double hexagonal close-packed iron(I) hydride was studied in HSE06, where its density of states within about 0.2 eV of the Fermi energy equals 0.183 states/eV per atom, its DOS spin polarization near EF equals -58.95 % and its maximum site-projected spin moment equals 2.877 μB.

The (11-20) face of magnesium zirconium nitride (MgZr2N) (R3m) (4.9 Å thick) was studied in PBEsol, where its density of states within about 0.2 eV of the Fermi energy equals 0.990 states/eV per atom.

The (11-20) surface of Ni2AuSn4 (R-3m) (10.5 Å film) was studied in WC, where its density of states within about 0.2 eV of the Fermi energy equals 0.500 states/eV per atom.

TaNb4 intermetallic (I4/m) was studied in HSE06, where its density of states within about 0.2 eV of the Fermi energy equals 1.192 states/eV per atom.